First-principles data

AlRuO<sub>4</sub> (space group P2<sub>1</sub>/c), calculated at 600 K | r2SCAN | intragrain lattice thermal conductivity along a for a grain size of 100 nm: 7.4 W/(m K) | lattice thermal conductivity along the b axis within a single 100 nm grain: 7.4 W/(m K) | grain-interior phonon thermal conductivity parallel to c at 100 nm grain size: 9.0 W/(m K)
LuMoO<sub>4</sub> (space group C2/c), calculated at 300 K | r2SCAN+U | intragrain lattice thermal conductivity along a for a grain size of 100 nm: 4.4 W/(m K) | lattice thermal conductivity along the b axis within a single 100 nm grain: 3.4 W/(m K) | grain-interior phonon thermal conductivity parallel to c at 100 nm grain size: 4.4 W/(m K)
MgGaAlTe<sub>2</sub>Se<sub>2</sub> (space group C2), calculated at 600 K | r2SCAN+rVV10 | intragrain lattice thermal conductivity along a for a grain size of 100 nm: 1.7 W/(m K) | lattice thermal conductivity along the b axis within a single 100 nm grain: 1.9 W/(m K) | grain-interior phonon thermal conductivity parallel to c at 100 nm grain size: 1.6 W/(m K)
Nb2Co2AlBi (space group I-42d), at 300 K | r2SCAN | intragrain lattice thermal conductivity along a for a grain size of 100 nm: 7.2 W/(m K) | lattice thermal conductivity along the b axis within a single 100 nm grain: 7.2 W/(m K) | grain-interior phonon thermal conductivity parallel to c at 100 nm grain size: 4.7 W/(m K)
diiron trioxide (space group Pna2<sub>1</sub>), calculated at 600 K | r2SCAN+U | intragrain lattice thermal conductivity along a for a grain size of 100 nm: 2.5 W/(m K) | lattice thermal conductivity along the b axis within a single 100 nm grain: 2.0 W/(m K) | grain-interior phonon thermal conductivity parallel to c at 100 nm grain size: 1.8 W/(m K)
BeO (space group P42/mnm), at 300 K | r2SCAN | intragrain lattice thermal conductivity along a for a grain size of 100 nm: 70 W/(m K) | lattice thermal conductivity along the b axis within a single 100 nm grain: 70 W/(m K) | grain-interior phonon thermal conductivity parallel to c at 100 nm grain size: 130 W/(m K)
CaIn<sub>2</sub>SnO<sub>6</sub> (space group R3), calculated at 300 K | r2SCAN | intragrain lattice thermal conductivity along a for a grain size of 100 nm: 5.5 W/(m K) | lattice thermal conductivity along the b axis within a single 100 nm grain: 5.5 W/(m K) | grain-interior phonon thermal conductivity parallel to c at 100 nm grain size: 5.1 W/(m K)
As<sub>2</sub>TeSe<sub>6</sub> (space group C2/m), calculated at 300 K | r2SCAN+rVV10 (remark: metallic, and in good metals electrons carry most of the heat; the lattice part leaves out scattering by electrons, so may be too high) | intragrain lattice thermal conductivity along a for a grain size of 100 nm: 1.3 W/(m K) | lattice thermal conductivity along the b axis within a single 100 nm grain: 2.8 W/(m K) | grain-interior phonon thermal conductivity parallel to c at 100 nm grain size: 1.1 W/(m K)
Er2OS2 (space group P21/c), at 300 K | r2SCAN | intragrain lattice thermal conductivity along a for a grain size of 100 nm: 2.2 W/(m K) | lattice thermal conductivity along the b axis within a single 100 nm grain: 2.8 W/(m K) | grain-interior phonon thermal conductivity parallel to c at 100 nm grain size: 2.5 W/(m K)
MgCdS<sub>2</sub> (space group I4<sub>1</sub>/amd), calculated at 300 K | r2SCAN | intragrain lattice thermal conductivity along a for a grain size of 100 nm: 2.3 W/(m K) | lattice thermal conductivity along the b axis within a single 100 nm grain: 2.3 W/(m K) | grain-interior phonon thermal conductivity parallel to c at 100 nm grain size: 1.6 W/(m K)
Pb<sub>2</sub>CdO<sub>2</sub>Cl<sub>2</sub> (space group C2/m), calculated at 300 K | r2SCAN+rVV10 | intragrain lattice thermal conductivity along a for a grain size of 100 nm: 1.5 W/(m K) | lattice thermal conductivity along the b axis within a single 100 nm grain: 2.5 W/(m K) | grain-interior phonon thermal conductivity parallel to c at 100 nm grain size: 0.97 W/(m K)
Cs<sub>2</sub>MnSe<sub>2</sub> (space group Ibam), calculated at 300 K | r2SCAN+rVV10 | intragrain lattice thermal conductivity along a for a grain size of 100 nm: 0.54 W/(m K) | lattice thermal conductivity along the b axis within a single 100 nm grain: 0.35 W/(m K) | grain-interior phonon thermal conductivity parallel to c at 100 nm grain size: 1.2 W/(m K)